Within HSEsol, BaPdHgIn [R3m] is found to have a K_0 of 48 GPa.

Within r2SCAN, tetragonal Hg3WN4 (mercury tungsten nitride) [I-42m] (remark: without LO-TO splitting) is found to have a top zone-centre optical mode of 859 cm-1.